DFT results

| compound | space group | functional | enthalpy of formation [eV/atom] | measured |
|---|---|---|---|---|
| PbBa₂ | I4/mmm | r²SCAN+rVV10 | -0.59 | PbBa2 (Pnma): formation enthalpy -201 kJ/mol |
| LaC₂ | Pa3̄ | DFT-r2SCAN | -0.08 | LaC2 (I4/mmm): formation enthalpy -17 kcal/mol (298 K) |
| NaSi3BO8 | P-1 | DFT-r2SCAN | -2.86 | - |
| TlYTe2 | R3m | r²SCAN+rVV10 | -1.22 | - |
| Ag2PbO2 | C2/c | DFT-r2SCAN | -0.63 | - |
| Sc₂Cu₂Ba₃O₅S₂ | I4/mmm | DFT-r2SCAN | -2.64 | - |
| WCdBa₂O₆ | I4/m | DFT-HSE06 | -2.42 | - |
| BaSb₂O₆ | P3̄1m | r²SCAN+rVV10 | -2.13 | - |